Computed values

r2SCAN+rVV10 gives the reaction Br* + H* → HBr(g) (recombinative desorption) at two bonded surface atoms (Si-Br and C-H) on otherwise H-covered 4H-SiC(11-20) (1.07 nm² cell) (remark: the saddle may be that of another motion) a R(Br-H) in the transition-state geometry, new bond of 1.42 Å, a d(C–H) at the TS (bond cleaved) of 3.97 Å, a d(Si–Br) at the TS (bond cleaved) of 3.04 Å and a lower bound on the imaginary frequency of the transition state of 162 cm-1.